First-principles data

2H-MoS$_2$ (space group P63/mmc) with Sn replacing 4.17% of the Mo atoms (7.7×10²⁰ cm⁻³), bulk layered crystal, periodic array of neutral dopants, at the undoped r2SCAN+rVV10 lattice, site symmetry mm2, no spin-orbit coupling | LAK on r2SCAN+rVV10 geometries (remark: not checked against measurements; another form is close in energy, and other methods may prefer it) | undoped-host energy of the K conduction-band valley measured from the conduction band minimum: 0.039 eV | change on doping in the energy of the conduction valley at K relative to the band edge: 0.058 eV